Simulation summary

Within r2SCAN meta-GGA, the Ga-O pair ($\mathrm{Ga_{In}}$–$\mathrm{O_{i}}$) in bixbyite In$_{2}$O$_{3}$ (Ia$\bar{3}$) (charge +1, C1 symmetry, local vibrational mode: the only one, mainly a stretch of O-O) (remark: its lab check passed, but had no case like this) is found to have a Δω$_{harm}$ (¹⁶O → ¹⁸O at the defect O) of -30.4 cm⁻¹ and a change in harmonic vibrational wavenumber when one ¹⁶O located 1.35 Å from the defect's oxygen is replaced by ¹⁸O of -28.7 cm⁻¹.
C on O's site next to Y on Hf's site in HfO2 (Pca21) (charge -1, at a 4-fold site of O, C1 symmetry, local vibrational mode: the only one, an asymmetric Hf-C-Hf stretch) was studied in r2SCAN meta-GGA (remark: its lab check passed, but had no case like this), where its harmonic isotopic shift Δν relative to ¹²C on ¹³C labeling of the defect's C atom equals -28.3 cm⁻¹.
Within r2SCAN meta-GGA, the Si-Zr pair (SiAl–ZrAl) in wurtzite AlN (P6$_{3}$mc) (charge 0, C1 symmetry, local vibrational mode: the only one, mainly a stretch of N-Si) (remark: may lie within the host's longitudinal optical band) is found to have a change in harmonic wavenumber when the defect's silicon-28 atom is replaced by silicon-30 of -5.5 cm⁻¹ and a change in harmonic vibrational frequency upon ¹⁵N labeling of one ¹⁴N located 1.70 Å from the Si of the defect of -20.1 cm⁻¹.
Within r2SCAN meta-GGA, an interstitial C atom ($\mathrm{C_{i}}$) in cubic GaAs (charge +1, C2v symmetry, local vibrational mode: the highest of 2, mainly a stretch of Ga-C) is found to have a harmonic isotopic shift Δν relative to ¹²C on ¹³C labeling of the defect's C atom of -26.9 cm⁻¹.
The Si-Si pair (SiHf–SiHf) in ordered Hf$_{0.5}$Zr$_{0.5}$O$_{2}$ (Pc) (polar orthorhombic phase, Hf and Zr in alternate (001) planes, charge 0, C1 symmetry, local vibrational mode: the highest of 3 found about its light atoms, mostly of atoms other than the defect's Si and Si) was studied in r2SCAN meta-GGA (remark: its lab check passed, but had no case like this; may lie within the host's longitudinal optical band), where its Δω$_{harm}$ (²⁸Si → ³⁰Si, both defect Si atoms) equals -1.4 cm⁻¹ and its ¹⁶O → ¹⁸O isotope shift of the harmonic frequency for an O atom 1.71 Å from the defect Si atom equals -22.2 cm⁻¹.
Within r2SCAN meta-GGA, the B-Ca pair (BGa–CaGa) in hexagonal GaN (charge -1, Cs symmetry, local vibrational mode: the 3rd highest of 8 found about its light atoms, mostly of atoms other than the defect's B) (remark: the structure may be metastable in r2SCAN) is found to have an isotopic shift Δν in the harmonic approximation (¹⁰B relative to ¹¹B at the B atom of the defect) of 2.3 cm⁻¹.